- ordered Ge0.5Si0.5O2 (P21), under 8 GPa pressure: GLLB-SC (remark: doubtful) hole mass (harmonic mean over directions) 4.042 m_e